Calculated properties

Crystal & Symmetry & Theory & Electronic gap at the PBEsol-1/2 level [eV] & expt. \\
\hline
Ba2SiS4 & Pnma, orthorhombic & PBEsol-1/2 & 4.24 & - \\
rock-salt LiF & - & PBEsol-1/2 & 12.83 & band gap = 13.7 eV (rock salt, mostly low-temperature values) \\